| Compound | Functional | Remark | Result |
|---|---|---|---|
| monoclinic Zn2V2O7 (021) on cubic AlSb (110) | r2SCAN+rVV10 with HSE06 band edges | - | E_v(Zn2V2O7) - E_v(AlSb) -3.15 eV; E_c(Zn2V2O7) - E_c(AlSb) -1.25 eV |
| P63mc CdSe(10-10) on I4/mmm Ba2ZnN2(101) | r2SCAN+rVV10 with HSE06 band edges | - | E_v(CdSe) - E_v(Ba2ZnN2) -0.459 eV; E_c(CdSe) - E_c(Ba2ZnN2) -0.185 eV |
| cubic GeTe (110) on orthorhombic Sc2Te3 (001) | r2SCAN+rVV10 with HSE06 band edges | - | E_v(GeTe) - E_v(Sc2Te3) 0.0317 eV; E_c(GeTe) - E_c(Sc2Te3) -0.0155 eV |
| C2/c K2PaF7(001) on P42/mnm SnO2(110) | r2SCAN+rVV10 with HSE06 band edges | - | E_v(K2PaF7) - E_v(SnO2) -2.44 eV; E_c(K2PaF7) - E_c(SnO2) 0.632 eV |
| trigonal BaMg2As2 (0001) on tetragonal CuGaS2 (110) | r2SCAN+rVV10 with HSE06 band edges | - | E_v(BaMg2As2) - E_v(CuGaS2) 0.150 eV; E_c(BaMg2As2) - E_c(CuGaS2) -0.460 eV |
| P-3m1 Pr2O3(0001) on Fm-3m AgBr(100), fit 3 | r2SCAN+rVV10 with HSE06 band edges | 4f levels left out | E_v(Pr2O3) - E_v(AgBr) -0.891 eV; E_c(Pr2O3) - E_c(AgBr) 2.36 eV |
| tetragonal Ba2ZrO4 (001) on cubic MgO (100) | r2SCAN+rVV10 with HSE06 band edges | - | E_v(Ba2ZrO4) - E_v(MgO) -0.113 eV |
| orthorhombic Si2N2O (110) on cubic Si (110), fit 2 | r2SCAN+rVV10 with HSE06 band edges | - | E_v(Si2N2O) - E_v(Si) -2.59 eV; E_c(Si2N2O) - E_c(Si) 2.95 eV |